First-principles data

Calculations on a (110) slab of Sr2AlCrO5 in Ima2 with r2SCAN (remark: may be polar) yield a surface energy of 1.63 J/m².

With G₀W₀@r2SCAN, we obtain for LiScU2O4Cl8 in P-1 a calculated band gap by G0W0 of 4.97 eV.

Calculations on CsAl3Sb2Te2 in C2/c with r2SCAN+rVV10 yield a density of 4.30 g/cm³ and a cohesive energy of 3.39 eV/atom.

With r2SCAN, we obtain for Ba2SrCaU4Pt8 in Cmm2 a volume of 25.3 Å³ per atom.